Simulation summary

Calculations on YHf2TaO8 [I-4m2] with HSE (remark: doubtful: it includes the strain energy of another functional's geometry) yield an E_form of -3.19 eV atom⁻¹.

Calculations on eta-Hf3N2 [No. 166] (at 4.5 GPa) with LDA+SOC yield a computed band gap of 0.00 eV.